Computed values

| crystal | space group | system | method | remark | result |
|---|---|---|---|---|---|
| clean Si(111)-2×2 with adatoms | - | band of the antisymmetric Si-H stretch of SiH3 bonded to Si (2 modes per cell) at the reacting site after the step SiH4(g) → SiH3* + H* (at an adatom and the nearest rest atom (bare Si and bare Si)), 1.5 nm² surface cell | r2SCAN+rVV10 | not checked against measurements; this method's intensities are noisy on Si and Ge, and weak ones by twofold or more; the product may have lower forms | infrared intensity (per cell, field normal to the surface) 0.0 km/mol |
| amorphous In-Ga-O with In:Ga = 1:1 | - | Ga atom (bonded to 4 O; 3.54 Å from the defect) at an O vacancy (charge +2; the missing O was bonded to 2 In and 1 Ga; nearest metals Ga at 2.5 Å, In at 2.5 Å, In at 2.6 Å, Ga at 2.7 Å and In at 3.4 Å) | LAK on r2SCAN geometries | such values missed their lab check; a learned potential made the glass | quadrupole coupling C_Q of ⁷¹Ga 20.4 MHz |
| C2H6 adsorbed on the N termination of epsilon-TaN(10-11) | - | - | RPBE//rev-vdW-DF2 | the same calculation in rev-vdW-DF2 missed its lab check | adsorption energy (negative if bound) -0.02 eV; formation energy (against CH4(g) and H2(g)) 0.81 eV |
| atomic I adsorbed on Ru(0001) precovered with 11.8 O per nm² | - | 1.02 nm² cell | optB88-vdW//rev-vdW-DF2 | the same calculation in rev-vdW-DF2 missed its lab check on clean surfaces | adsorption energy (negative if bound) -2.24 eV; change in adsorption energy from the clean surface (positive if weaker) 1.36 eV |
| gaseous IrI2 | - | name: iridium diiodide | ωB97M-V//ωB97X-D3(BJ) | not checked against measurements | vertical ionization energy 9.23 eV; adiabatic electron affinity 3.38 eV |
| gas-phase electron–HfH2Cl collision process yielding the HfHCl⁺ fragment ion, a neutral H atom and 2 free electrons | - | - | B2GP-PLYP-D3(BJ)//ωB97X-D3(BJ) | not checked against measurements | thermochemical threshold energy at 0 K 10.25 eV |
| silver | Fm-3m, #225 | atomic Cl adsorbate on the (111)-oriented surface, surface: vicinal (332) (unreconstructed), step: B (close-packed, triangular microfacet), terrace width: 13.2 Å, coverage: 1 Cl/8.6 Å of step, site: hcp at step, coordination: 1 Ag_edge + 2 Ag_terrace | DFT-PBEsol | converged only to about 0.04 eV | change in the work function from the clean surface's 0.30 eV |
| lone Ru adatom on the Sb-alloyed Co(0001) surface, with Sb in 25% of top-layer sites | - | - | RPBE | the same calculation in r2SCAN+rVV10 missed its lab check on metal adatoms; the adatom is metastable, as it's lower once it enters or rearranges the surface; the added element's arrangement is assumed | adsorption energy from the free atom (negative if bound) -3.878 eV |
| amorphous In-Ga-Zn oxide (In:Ga:Zn = 4:2:3) | - | O atom (bonded to 2 In and 2 Ga; 3.69 Å from the defect) at interstitial H (charge +1; as a hydroxyl; nearest metals Zn at 2.3 Å, Zn at 2.6 Å, Zn at 2.7 Å, In at 2.8 Å and In at 2.8 Å) | DFT-r2SCAN | such values missed their lab check; a learned potential made the glass | quadrupole coupling C_Q of ¹⁷O 2.46 MHz; field-gradient asymmetry η 0.72 |
| Si-terminated tetragonal MoSi2(112) with one Mo atom 3.1 Å below the surface replaced by In | - | - | BEEF-vdW on rescaled rev-vdW-DF2 geometries | the same calculation in rev-vdW-DF2 missed its lab check on pure metals; metastable, as a structure with a displaced host atom lies lower | substitution energy (In taken from gaseous InH3 minus 3/2 H2, Mo returned to solid Mo) 2.13 eV; segregation energy (from the like site 5.0 Å deep, negative if this site is favored) -0.60 eV |
| β-silicon nitride | - | carbon–germanium complex (C_{N}–Ge_{Si}), C1 geometry, q = -1 | HSE06 at r2SCAN's lattice | - | mean distance from C to 2 Si neighbours (for the defect's C) 1.730 Å |
| amorphous InGaZnO4 of low density (5.53 g/cm³) | - | Ga atom (bonded to 5 O; 3.84 Å from the defect) at interstitial H (charge -1; as a hydroxyl; nearest metals Zn at 2.4 Å, Zn at 2.4 Å, Ga at 2.5 Å, In at 2.9 Å and Ga at 2.9 Å) | DFT-r2SCAN | not checked against measurements; a learned potential made the glass; metals trap two of the electrons, and in HSE06 such forms are almost never as stable as charge +1; includes a lasting rearrangement of the glass; without the cell's charged background, about 0.2 eV higher per unit of positive charge; with the core hole its sign may differ | initial-state Ga 1s binding-energy shift (relative to its element's mean in the defect-free film) 0.03 eV; initial-state Ga 1s binding-energy shift (relative to the same atom without the defect) 0.01 eV |